crystal	symmetry	functional	remark	near-Fermi-level density of states (DOS, window half-width ≈ 0.4 eV) [states/eV per atom]	VRH shear modulus G [GPa]	isotropic Young's modulus in the Voigt–Reuss–Hill (VRH) scheme [GPa]	single-crystal elastic constant C11 [GPa]	single-crystal elastic constant C12 [GPa]	single-crystal elastic constant C13 [GPa]
TaPd2	Fmmm	GGA-PBEsol	doubtful: it relaxed to a cell whose proportions differ from the given one's by over 8%	0.529	52.91	147.5	262.8	255.9	164.0